Formula; Symmetry; Case; Theory; Remark; Result
SrAs₂O₆(101̄1) surface; #193; thickness t = 5.9 Å; DFT (r2SCAN); -; electron affinity 3.59 eV
Hf4ZrC2N3; I4mm; (110) surface, 9.1 Å film; DFT (r2SCAN); -; "mean distance to the nearest neighbour 2.182 Å; distance between the film's outermost nuclei 7.104 Å; shortest distance between two atoms 2.052 Å"
VMoW₂O₈; #35; -; DFT-PBEsol; without LO-TO splitting; highest zone-center phonon frequency 789 cm⁻¹
MoTi₂Zr₂C₄; #8; -; MACE-MPA-0 (machine-learned potential); -; "transverse speed of sound in a polycrystal 4.575 km/s; elastic Debye temperature 649.0 K"